r2SCAN+rVV10 run on Sr-substituted m-phase ZrO2 (P21/c) with a Sr cation fraction of 3.12% and a compensating O-vacancy fraction of 1.56%, film constrained in plane to the (001) net of the polar phase, biaxially strained by -3%, own lowest-energy orientation, alloy modeled by one Zr31SrO63 SQS finished: effective coordination number around Sr = 5.5, mean bond length around Sr = 2.386 angstrom, effective coordination number around Zr = 6.5, mean bond length around Zr = 2.112 angstrom, effective coordination number around O = 3.3, mean bond length around O = 2.113 angstrom
r2SCAN+rVV10 run on polar o-HfO2 with 3.12% of the cations replaced by Sr and 1.56% of the O sites left vacant as compensation, film constrained in plane to the (111) net of the polar phase, biaxially strained by 0%, own lowest-energy orientation, alloy modeled by one Hf31SrO63 SQS finished: effective coordination number around Sr = 6.3, mean bond length around Sr = 2.434 angstrom, effective coordination number around Hf = 6.7, mean bond length around Hf = 2.128 angstrom, effective coordination number around O = 3.4, mean bond length around O = 2.129 angstrom